First-principles data

| Formula | Symmetry | Case | Functional | Remark | Result |
|---|---|---|---|---|---|
| As4 Ge1 Mn2 Si1 | I$\bar{4}$ | - | BEEF-vdW | not the ground state | formation energy 0.0 eV per atom |
| Bi2Se2Te | Immm | - | GGA-PBEsol | - | elastic Debye temperature 142.6 K |
| Ge3 Nb4 Ni4 Si1 | I4mm | - | r²SCAN | - | volume 14 Å³ per atom |
| B1 In3 N3 P1 | P3m1 | biaxially strained by -1% in the (11$\bar{2}$0) plane | HSE | - | calculated band gap 0.2 eV |